formula	space group	system	functional	remark	isotropic ¹²¹Sb hyperfine coupling constant [MHz]	b(¹²¹Sb) (hyperfine convention A∥ = a + 2b) [MHz]
diamond cubic Si	Fd-3m	Sb on Si's site next to interstitial C, charge +2, spin 1/2, about Cs symmetry, nucleus: Sb with 4 Si at 2.57 to 2.68 Å, part of the defect, 3.86 Å from the atom with the most spin	r2SCAN on HSE06 geometries	the isotropic part lacks core polarization; in a test radical the isotropic part was over 25% off the all-electron value	-18.3	0.86